Calculated properties

formula, symmetry, theory, formation energy [eV per atom]
Al₂ScGaN₄, Pm, PBE, -1.17